1. P63mc 4H-SiC with 2.78% Mg occupancy of the C sublattice (1.3×10²¹ cm⁻³), periodic array of neutral dopants, site beside 4 Si (quasi-cubic), at the undoped r2SCAN lattice, site symmetry 1, no spin-orbit coupling: TASK on r²SCAN geometries (remark: not checked against measurements; another form is close in energy, and other methods may prefer it) doping-induced shift of the fourth-lowest level in the CB-edge splitting 0.481 eV, spectral weight of the fourth-lowest level into which the conduction band edge splits 18 %